First-principles data

Sb<sub>2</sub>Te<sub>3</sub>, lattice Sb atom given an initial recoil energy, tetradymite, 140-atom cell, T = 0 K, lattice relaxed with r2SCAN+rVV10, knock-on atom with 6 Te neighbours, launched along [-1 0.13 0.87 0.07], 18° from pointing straight at a bonded neighbour, 0.9 Å miss distance from the Te atom 2.8 Å ahead, one MD trajectory, recoil energy 32.6 eV by HSE06 on r2SCAN geometries (remark: not checked against measurements) -> max. PE over trajectory frames (perfect lattice taken as zero) 17.59 eV